First-principles data

MgSb$_3$Te$_2$ (No. 164); r2SCAN+rVV10; net spin moment 0.00 μB/atom
Zn$_3$Ga$_4$ (No. 148); r2SCAN; net spin moment 0.00 μB/atom
L21 ScPt$_2$In; PBEsol; net spin moment 0.00 μB/atom
GdCoO$_3$ (No. 167); r2SCAN; net spin moment 0.00 μB/atom
MgGa2S4 (R-3m); HSE06+D3; net spin moment 0.00 μB/atom
HgGa$_2$SiAs$_4$ (No. 121); HSE06; net spin moment 0.00 μB/atom
ReBr$_3$ (No. 166); r2SCAN; net spin moment 0.00 μB/atom
Nb$_2$VO$_4$ (No. 1); r2SCAN+U (remark: the magnetic order is undecided); net spin moment 0.05 μB/atom
Zr$_3$Nb$_3$O$_3$N$_7$ (No. 8); SCAN; net spin moment 0.00 μB/atom
FeAl(BO$_3$)$_2$ (No. 5); r2SCAN+U; net spin moment 0.00 μB/atom
Ga$_2$TaO$_3$ (No. 162); r2SCAN+rVV10; net spin moment 0.00 μB/atom
Li$_2$Rh$_3$Si$_5$ (No. 72); r2SCAN; net spin moment 0.00 μB/atom
AcCd$_2$Zn$_2$ (No. 139); r2SCAN; net spin moment 0.00 μB/atom
BeAs (Cmcm); r2SCAN; net spin moment 0.00 μB/atom
Ti$_2$CBr$_2$ (No. 164); r2SCAN+D4; net spin moment 0.00 μB/atom
KSr$_2$Ta$_3$O$_9$ (No. 123); r2SCAN; net spin moment 0.00 μB/atom
ZnBeS2 (P-4m2); r2SCAN; net spin moment 0.00 μB/atom
Pd$_8$SiS (No. 81); PBEsol; net spin moment 0.00 μB/atom
CuTiO$_3$ (No. 8); r2SCAN+U; net spin moment 0.00 μB/atom
Al$_4$Rh$_2$O$_9$ (No. 194); HSE06; net spin moment 0.00 μB/atom
rock-salt CaSe (Fm-3m); r2SCAN; net spin moment 0.00 μB/atom
Ba$_3$Cu$_2$Sn$_2$Se$_8$ (No. 122); HSE06; net spin moment 0.00 μB/atom
RbKHgGe (No. 40); r2SCAN+rVV10; net spin moment 0.00 μB/atom
NiNb$_2$O$_6$ (No. 14); r2SCAN+U; net spin moment 0.00 μB/atom